Simulation summary

hybrid DFT (HSE06) gives a calcium substitutional on potassium in rhombohedral K₂H₆SnO₆ [#148] (1 in 8) a calculated largest gap near E_F of 5.198 eV and a calculated E_gap (HOMO-LUMO) of 0.000 eV.
hybrid DFT (HSE06) gives a neutral selenium vacancy (next to 2 Cd and 2 Zn) in orthorhombic Cd₃ZnSe₂Te₂ [#38] (32-atom cell) a calculated largest gap near E_F of 1.647 eV and a calculated E_gap (HOMO-LUMO) of 1.647 eV.
HSE06+D3(BJ) gives a neutral gallium vacancy (site 4 of 4) in monoclinic In₂Ga₂Se₃Te [#6] (32-atom cell) a calculated largest gap near E_F of 0.786 eV and a calculated E_gap (HOMO-LUMO) of 0.000 eV.
WC predicts that a selenium substitutional on oxygen (4-fold site) in orthorhombic Mg₂BiPO₆ [#63] (1 in 24) has a calculated largest gap near E_F of 2.622 eV and a calculated E_gap (HOMO-LUMO) of 2.622 eV.
hybrid DFT (HSE06) gives neutral interstitial sodium in monoclinic RbNa₄I₅ [#12] (30-atom cell) a calculated largest gap near E_F of 4.384 eV and a calculated E_gap (HOMO-LUMO) of 0.000 eV.
DFT (PBEsol) predicts that Ba2Lu2O5 [P4/mmm] has a calculated largest gap near E_F of 1.996 eV and a calculated E_gap (HOMO-LUMO) of 1.996 eV.
DFT (r2SCAN) gives Ca substituting for Ba (site 2 of 2) in Ba3ZrFe2O9 [P-3m1] (1 in 9) (remark: doubtful: the cells may differ in a second way, such as a distortion that only some of them made, so their differences needn't come from the stated change) a calculated largest gap near E_F of 0.352 eV and a calculated E_gap (HOMO-LUMO) of 0.352 eV.
HSE06@PBE gives triclinic In₂GaAlO₆ [#1] a calculated largest gap near E_F of 2.995 eV and a calculated E_gap (HOMO-LUMO) of 2.995 eV.